a mean-field microkinetic model on rev-vdW-DF2 (worse than guessing on published processes) predicts that thermal ALD of rhodium films on the Rh(111) substrate by sequential exposures to [Rh(acac)3] and HCHO (doses: 10 Pa for 2 s then 100 Pa for 10 s, with 5 s purges, acac: acetylacetonate) (remark: this model missed its lab check; the model has no sink for the precursor's carbon, so any that stays limits growth; no growth of Rh, with solid C favoured; that may be false, as this functional puts deposition too far uphill) has a net GPC (Rh, 100 °C) of 0.00 atoms/nm² and a net GPC (Rh, 200 °C) of 0.00 atoms/nm².